Simulation summary

Crystal & Symmetry & Functional & Net magnetic moment [μB per atom] \\
\hline
La2TiN3 & Immm & r2SCAN & 0.0 \\